First-principles data

AlAs₂In₂Sb (space group I-4m2, No. 119); PET-MAD-S 1.6 (machine-learned potential); volume: 28 Å³/atom
stannite Cu₂GeTe₄Zn; PET-OMat-S (machine-learned potential); volume: 28 Å³/atom